Within RPBE//r2SCAN+rVV10, the reaction H* + H* → H2(g) (recombinative desorption) at the two atoms of one dimer (Si-H and Si-H) on H-terminated Si(001)-(2×1) under +3.0% biaxial strain (in-plane supercell area 2.51 nm²) (remark: not checked against measurements) is found to have a reaction energy ΔE_r to the isolated products of 1.85 eV, a ΔE(ads. products), pre-desorption reaction energy of 1.85 eV and an E_des of the gaseous product of 0.00 eV.
Within RPBE//r2SCAN+rVV10, the reaction SiH2CH3* → SiH2* + CH3* (decomposition of an adsorbed fragment; the group's CH3 moves to a surface Ge atom that is two bonds from its site, and its Si atom bonds to a surface Ge atom that is two bonds from its site) at the two atoms of one dimer (Ge-SiH2CH3 and Ge-H) on otherwise adsorbate-free Si(001)-(2×1) capped by one monolayer of Ge (in-plane supercell area 2.36 nm²) (remark: not checked against measurements; a state with two lone dangling bonds may have a lower, spin-polarized form) is found to have an energy of reaction of 0.57 eV.
Within optB88-vdW//r2SCAN+rVV10, the reaction [C2H5O]* + Hf(NMe2)4 → NMe2* + [C2H5O]Hf(NMe2)3 (Hf(NMe2)4 = tetrakis(dimethylamido)hafnium) at a full inhibitor layer of ethanol (bound by EtOH → C2H5O* + ½ H2; 5.7 per nm²), less one molecule per cell, on Ru (0001), bare (in-plane cell area 1.57 nm²) (remark: not checked against measurements) is found to have a final-state energy with products adsorbed, relative to reactants at infinite separation of -0.46 eV.
Within optB88-vdW//rev-vdW-DF2, splitting of chemisorbed CH₃O into adsorbed CH₃ and an oxygen adatom on Al-terminated RuAl(100) (remark: not checked against measurements) is found to have a surface reaction energy ΔE, each adsorbate in its own cell of -0.78 eV.
Within optB88-vdW//rev-vdW-DF2, the dissociation step *COH → *OH + *C on the (111) facet of NiSi terminated by both Ni and Si (remark: not checked against measurements; the surface itself rearranges) is found to have a surface reaction energy ΔE, each adsorbate in its own cell of -1.52 eV.
Within RPBE//rev-vdW-DF2, chlorine transfer from adsorbed SiCl₃N(CH₃)₂ to the Si-terminated (101̄1) surface of hexagonal MoSi₂ to form adsorbed SiCl₂N(CH₃)₂ (remark: not checked against measurements) is found to have a surface reaction energy ΔE, each adsorbate in its own cell of -0.41 eV.
The reaction Si-N + NH3 → Si-NH2 + H-N of one molecule with one Si-N bond in amorphous SiCN:H with a hydrogen content of 21 at.% (simulation cell Si₄₆N₃₂C₂₆H₂₈) (at one 1.79 Å bond picked for a low transition state and for a low product, with the attacked Si bonded to 1 H and 3 N, and the leaving N to 3 Si at angles of 89° and 120° to the bond) was studied in rev-vdW-DF2 on r2SCAN+rVV10 geometries (remark: the same calculation in r2SCAN+rVV10 missed its lab check on reaction energies; the glass is a bond-switching model; this glass's gap and easiest reactions may be those of defects; the molecule falls apart with next to no barrier), where its ΔE_rxn (vs. free molecule + empty glass, negative = favourable) equals -1.02 eV.
Within r2SCAN+rVV10, the reaction Ge (adatom) + Ga (top layer) → Ge (top layer) + Ga (adatom) (an adatom's exchange into the top layer) on clean GaN (112̄0) facet (in-plane supercell area 1.14 nm²) (remark: not checked against measurements) is found to have an energy of reaction of -0.51 eV.
splitting of chemisorbed AlCl₂F into adsorbed AlCl₂ and a fluorine adatom on Al-terminated Al₃Ti(110) was studied in r2SCAN+rVV10//rev-vdW-DF2 (remark: this method puts whole depositions too far uphill), where its surface reaction energy ΔE, each adsorbate in its own cell equals 0.50 eV.
the reaction Si2H6* → SiH3SiH2* + H* on Si-terminated ZrSi2(021) (axes c < a < b) was studied in optB88-vdW//rev-vdW-DF2 (remark: not checked against measurements; a pose with a barely broken bond is lower), where its surface reaction energy ΔE, each adsorbate in its own cell equals -1.30 eV.
Within optB88-vdW//rev-vdW-DF2, the elementary step Ti(CH₃)* + * → Ti(CH₂)* + H* on C54-TiSi₂(111) with Si termination (remark: this method puts whole depositions too far uphill) is found to have a surface reaction energy ΔE, each adsorbate in its own cell of 0.29 eV.
the reaction N(CH3)2* + N2H4* → HN(CH3)2* + NH2NH* on N-terminated ε-TaN(10-11) was studied in optB88-vdW//rev-vdW-DF2 (remark: not checked against measurements), where its surface reaction energy ΔE, each adsorbate in its own cell equals -0.58 eV.
the reaction Rh(acac)2* + H* → Rh(acac)* + Hacac* on Si-terminated MnP-type RhSi(011) (axes b < a < c) (Hacac: acetylacetone (enol), acac: acetylacetonate) was studied in rev-vdW-DF2 (remark: this method puts whole depositions too far uphill), where its surface reaction energy ΔE, each adsorbate in its own cell equals -0.39 eV.
The reaction CH3* + H* → CH4(g) (recombinative desorption) at two neighbouring top atoms (N-CH3 and N-H) on otherwise H-covered GaN(000-1) (H on three top atoms in four, 1.05 nm² cell) was studied in RPBE//r2SCAN+rVV10 (remark: not checked against measurements; its electronic state is in doubt), where its ΔE(ads. products), pre-desorption reaction energy equals 3.25 eV and its E_des of the gaseous product equals -0.09 eV.
the H-elimination step cyclo[C(CHCH)CHCHCHCH]* → cyclo[C(CHCH)CCHCHCH]* + H* on an Rh(211) slab was studied in optB88-vdW//rev-vdW-DF2 (remark: not checked against measurements), where its surface reaction energy ΔE, each adsorbate in its own cell equals 0.03 eV.
the reaction Co(CH3NC(CH2)NCH3)(Me-amd)* → Co(Me-amd)* + CH3NC(CH2)NCH3* on Si-terminated CoSi2(111) (Me-amd: N,N'-dimethylacetamidinate) was studied in r2SCAN+rVV10//rev-vdW-DF2 (remark: this method puts whole depositions too far uphill), where its surface reaction energy ΔE, each adsorbate in its own cell equals -0.54 eV.
The reaction Si-O + CH3OH → Si-OCH3 + H-O of one molecule with one Si-O bond in SiO₂ (amorphous) (attack at the Si of one SiO4 unit, 1.62 Å bond picked for low final-state energy, leaving O shared by 2 Si with a bridging angle of 143°) was studied in r2SCAN+rVV10 (remark: this method missed its lab check on reaction energies; a learned potential made the glass), where its ΔE_rxn (vs. free molecule + empty glass, negative = favourable) equals -1.03 eV.
Al(CH₃)₃* + RhCl(PF₃)₂* → Al(CH₃)₃Cl* + Rh(PF₃)₂* on RhAl(110) (Al/Rh termination) was studied in optB88-vdW//rev-vdW-DF2 (remark: this method puts whole depositions too far uphill; a pose with a barely broken bond is lower), where its surface reaction energy ΔE, each adsorbate in its own cell equals -0.36 eV.
The reaction O-H* + MoOF4 → O-MoOF3* + HF on O-terminated TiN(111) with 1 ML O on the sites of the next N layer and H on 1/3 of the O atoms (in-plane cell area 0.93 nm²) was studied in optB88-vdW//r2SCAN+rVV10 (remark: not checked against measurements), where its final-state energy with products adsorbed, relative to reactants at infinite separation equals -1.16 eV, its ΔE_r for non-interacting reactants going to non-interacting products equals -0.63 eV and its product desorption energy equals 0.53 eV.
Within r2SCAN+rVV10//rev-vdW-DF2, Al(CH₃)₃Cl* + CoCl* → Al(CH₃)₂Cl* + Co(CH₃)Cl* on CoAl(110) (Al/Co termination) (remark: this method puts whole depositions too far uphill; the energy of spin polarization is rev-vdW-DF2's; the program warned about an electronic state; the slab's lower magnetic state isn't used) is found to have a surface reaction energy ΔE, each adsorbate in its own cell of -0.78 eV.
SiHOCH₃* → SiOCH₃* + H* on Si-terminated HfSi(210) (b < c < a) was studied in RPBE//rev-vdW-DF2 (remark: not checked against measurements), where its surface reaction energy ΔE, each adsorbate in its own cell equals 0.34 eV.
the reaction WO₂Cl₂* + Zn* → WO₂Cl* + ZnCl* on the W(110) surface was studied in RPBE//rev-vdW-DF2 (remark: this method puts whole depositions too far uphill; a pose with a barely broken bond is lower), where its surface reaction energy ΔE, each adsorbate in its own cell equals -0.36 eV.
Within optB88-vdW//rev-vdW-DF2, the reaction Ni(CH2CHCH2)(Cp)* → Ni(CH2CCH2)(Cp)* + H* on Ni-terminated δ-Ni2Si(100) (axes b < a < c) (remark: this method puts whole depositions too far uphill) is found to have a surface reaction energy ΔE, each adsorbate in its own cell of 0.51 eV.
Within rev-vdW-DF2, the reaction NH₃* + Cl* → NH₂* + HCl* on the Ir(111) surface (remark: not checked against measurements) is found to have a surface reaction energy ΔE, each adsorbate in its own cell of 1.48 eV.
Within rev-vdW-DF2, scission of chemisorbed CH₃C(CH₂)OH into adsorbed CH₃C(CH)OH and adsorbed H on CsCl-type RuSi(110) with Ru/Si termination (remark: not checked against measurements) is found to have a surface reaction energy ΔE, each adsorbate in its own cell of 0.36 eV.
The reaction GaMe3 → GaMe2* + Me* (GaMe3 = trimethylgallium) on bare Mo(110) (1.12 nm² cell) was studied in optB88-vdW//r2SCAN+rVV10 (remark: not checked against measurements), where its final-state energy with products adsorbed, relative to reactants at infinite separation equals -2.48 eV.
Within r2SCAN on r2SCAN+rVV10 geometries, the reaction Si-CH3 + NH3 → Si-NH2 + CH4 of one molecule with one Si-CH3 bond in amorphous porous organosilicate (SiCOH) with a 2:3 molar ratio of methyl groups to silicon (Si₂₇C₁₈O₄₅H₅₄ structural model) (minimum encountered when sampling such bonds) (remark: the same calculation in r2SCAN+rVV10 missed its lab check on reaction energies; the glass is a bond-switching model) is found to have a ΔE_rxn (vs. free molecule + empty glass, by-product removed to the gas phase, negative = favourable) of -0.81 eV.
Within ωB97M-V//r2SCAN+rVV10, the reaction OH* + MeSH → SMe* + H2O (MeSH = methanethiol) on amorphous Al₂O₃ surface bearing 7.2 OH groups per nm² (in-plane cell area 1.11 nm²) (remark: not checked against measurements; one patch of a glass that a learned potential made; the gaseous product is hardly bound there; the product isn't quite the equation's; the slab has a lower form) is found to have a final-state energy with products adsorbed, relative to reactants at infinite separation of 0.22 eV.
the loss of one F atom from adsorbed PF₃ to the Al/Ni-terminated NiAl(110) surface, leaving PF₂* and F* was studied in rev-vdW-DF2 (remark: not checked against measurements), where its surface reaction energy ΔE, each adsorbate in its own cell equals -0.15 eV.
Within optB88-vdW//rev-vdW-DF2, the bond scission of adsorbed CH₃NHCHCH₂ that gives CH₃NHCCH₂* and H* on nickel (111) (remark: not checked against measurements) is found to have a surface reaction energy ΔE, each adsorbate in its own cell of 0.07 eV.
Within r2SCAN+rVV10, the reaction MoCl5 → MoCl4* + Cl* at a full inhibitor layer of ethanol (bound by EtOH + OH* → C2H5O* + H2O; 5.9 per nm²) on amorphous HfO₂ surface bearing 6.7 OH groups per nm² (in-plane cell area 1.19 nm²) (remark: not checked against measurements; a product has no bond to the surface, and might desorb; a surface atom is drawn up, over an unknown barrier; one patch of a glass that a learned potential made) is found to have a final-state energy with products adsorbed, relative to reactants at infinite separation of -1.29 eV.
the reaction Sc(CH3NC(CH3)NCH2)(Me-amd)* → Sc(Me-amd)* + CH3NC(CH3)NCH2* on Sc/Si-terminated ScSi(010) (axes c < a < b) (Me-amd: N,N'-dimethylacetamidinate) was studied in RPBE//rev-vdW-DF2 (remark: this method puts whole depositions too far uphill; the program warned about an electronic state), where its surface reaction energy ΔE, each adsorbate in its own cell equals 1.36 eV.